1. NaNH2 in Cmcm: r2SCAN+D3 heat of formation -0.44 eV/atom [lab value: NaNH2 (Fddd): formation enthalpy = -123.8 kJ/mol (298.15 K)]
2. LiNO2 in Imm2: r2SCAN+D4 heat of formation -0.97 eV/atom [lab value: LiNO2 (phase not stated): formation enthalpy = -89 kcal/mol (298 K)]